- Cu2AuPS4 [I-42m]: r2SCAN meta-GGA powder d 28.4 pm/V, largest d with pump and harmonic polarised alike 38.7 pm/V, Miller ratio 0.043 pm/V